Simulation summary

The (110) surface plane of BaCu₃InS₄ in #40 (3 S termination above CuS, from the bulk band edges) was studied in r2SCAN meta-GGA, where its ionization energy equals 4.80 eV. Within r²SCAN+rVV10, the (112̄) surface plane of C₁₀H₈Br₄CdN₂ in #14 (Br (out of HBr₂) termination above Cd, HBr₂ and N, from the bulk band edges) is found to have an ionization energy of 6.78 eV. The (001) surface plane of moganite (SiO₂) (O termination above Si, from the bulk band edges) was studied in r2SCAN meta-GGA, where its ionization energy equals 9.72 eV. Experimentally, SiO2 (amorphous) has an ionisation energy of 9.4 eV. The (100) surface plane of NaAlSi₂O₆ jadeite (a half layer of NaAl termination above O, from the bulk band edges) was studied in HSE06 hybrid DFT, where its ionization energy equals 6.37 eV.